Computed values

When Ni2Te3O8 (space group C2/c) (at 300 K) is calculated with r²SCAN+U, the lattice thermal conductivity is 3.7 W/(m K), the isotopically pure lattice thermal conductivity is 3.7 W/(m K), the lattice thermal conductivity in 100 nm grains is 2.6 W/(m K), the lattice thermal diffusivity is 1.6 mm²/s, the isochoric heat capacity is 2.27 MJ/(m³ K) and the heat capacity weighted anharmonic linewidth percent of frequency is 2.2. When ErBi2O4Cl (space group P4/mmm) (at 300 K) is calculated with r2SCAN, the lattice thermal conductivity (a) is 9.1 W/(m K), the lattice thermal conductivity (b) is 9.1 W/(m K) and the lattice thermal conductivity (c) is 1.1 W/(m K). We ran r2SCAN on tetragonal LiBiPd₂O₄ (lithium bismuth palladium oxide) (space group P4/nmm) (at a temperature of 300 K) and found that its lattice thermal conductivity is 13 W/(m K), its isotopically pure lattice thermal conductivity is 14 W/(m K), its lattice thermal conductivity in 100 nm grains is 6.4 W/(m K), its lattice thermal diffusivity is 5.4 mm²/s, its isochoric heat capacity is 2.46 MJ/(m³ K) and its heat capacity weighted anharmonic linewidth percent of frequency is 0.77. We ran r2SCAN on wolframite-type GaNbO₄ (at a temperature of 600 K) and found that its lattice thermal conductivity (a) is 4.3 W/(m K), its lattice thermal conductivity (b) is 2.9 W/(m K) and its lattice thermal conductivity (c) is 4.9 W/(m K). When orthorhombic LaMg₂TaN₄ (lanthanum magnesium tantalum nitride) (space group Pmn2₁) (at a temperature of 300 K) is calculated with r2SCAN, the lattice thermal conductivity is 8.8 W/(m K), the isotopically pure lattice thermal conductivity is 8.9 W/(m K), the lattice thermal conductivity in 100 nm grains is 4.5 W/(m K), the lattice thermal diffusivity is 4.2 mm²/s, the isochoric heat capacity is 2.09 MJ/(m³ K) and the heat capacity weighted anharmonic linewidth percent of frequency is 1.2. When orthorhombic K₂PrBr₅ (potassium praseodymium bromide) (space group Pnma) (at a temperature of 300 K) is calculated with r²SCAN+rVV10, the lattice thermal conductivity is 0.58 W/(m K), the isotopically pure lattice thermal conductivity is 0.58 W/(m K), the lattice thermal conductivity in 100 nm grains is 0.51 W/(m K), the lattice thermal diffusivity is 0.45 mm²/s, the isochoric heat capacity is 1.28 MJ/(m³ K) and the heat capacity weighted anharmonic linewidth percent of frequency is 4.8. We ran r2SCAN on Cu2ZnSnSe3S (space group Cm) (at 300 K) and found that its lattice thermal conductivity (a) is 6.8 W/(m K), its lattice thermal conductivity (b) is 6.9 W/(m K) and its lattice thermal conductivity (c) is 6.7 W/(m K). When hexagonal La₃CuSiS₇ (space group P6₃) (at a temperature of 300 K) is calculated with r2SCAN, the lattice thermal conductivity (a) is 2.3 W/(m K), the lattice thermal conductivity (b) is 2.3 W/(m K) and the lattice thermal conductivity (c) is 3.3 W/(m K). When spinel ZnAl₂Se₄ (at a temperature of 300 K) is calculated with r2SCAN, the lattice thermal conductivity is 8.2 W/(m K), the isotopically pure lattice thermal conductivity is 8.3 W/(m K), the lattice thermal conductivity in 100 nm grains is 4.4 W/(m K), the lattice thermal diffusivity is 4.5 mm²/s, the isochoric heat capacity is 1.81 MJ/(m³ K) and the heat capacity weighted anharmonic linewidth percent of frequency is 1.9. When monoclinic Sb₃O₄Cl (space group P2/c) (at a temperature of 300 K) is calculated with r2SCAN, the lattice thermal conductivity is 1.2 W/(m K), the isotopically pure lattice thermal conductivity is 1.2 W/(m K), the lattice thermal conductivity in 100 nm grains is 1.1 W/(m K), the lattice thermal diffusivity is 0.66 mm²/s, the isochoric heat capacity is 1.89 MJ/(m³ K) and the heat capacity weighted anharmonic linewidth percent of frequency is 5.6. When monoclinic ZnMnSi₂O₆ (space group C2/c) (at a temperature of 600 K) is calculated with r²SCAN+U, the lattice thermal conductivity (a) is 2.2 W/(m K), the lattice thermal conductivity (b) is 2.1 W/(m K) and the lattice thermal conductivity (c) is 4.3 W/(m K). When trigonal ordered ZnTe₀.₅Se₀.₅ (space group P3m1) (at a temperature of 300 K) is calculated with r²SCAN+rVV10, the lattice thermal conductivity (a) is 12 W/(m K), the lattice thermal conductivity (b) is 12 W/(m K) and the lattice thermal conductivity (c) is 11 W/(m K).